Simulation summary

* Pd$_{2}$BiSbAs$_{2}$ (space group P2$_{1}$, no. 4): optPBE-vdW calculated electronic band gap 0.0 eV
* Ga2CrTeO8 (space group Cmmm, no. 65), +2.4% (001) biaxial strain, out-of-plane dimension fixed: DFT-HSE06 calculated electronic band gap 2.0 eV
* CaAg$_{2}$ (space group P6/mmm, no. 191): PBEsol+D3(BJ) (remark: doubtful: it relaxed to a cell whose proportions differ from the given one's by over 8%) calculated electronic band gap 0.0 eV
* Zr$_{3}$TiNb$_{2}$Ge$_{4}$ (space group Amm2, no. 38), +6.75% shear strain between [001] and [010]: DFT-HSE06 calculated electronic band gap 0.0 eV